germanium (100) (clean p(2×2) asymmetric-dimer starting surface, HCl uptake 3.1 nm⁻²), recoil ejection of GeCl from the surface, whole GeCl group kicked along the outward surface normal, 3 Ge–Ge bonds to the surface, group's Ge atom 2.03 Å below the topmost atom, 1.28 nm² cell, 0 K
functional: r²SCAN
remark: Bader's method divides the host's own bonds unreliably
pre-kick Bader charge of the kicked Ge: 0.45 e
pre-recoil average Bader net charge of the germanium atoms bonded to it: 0.10 e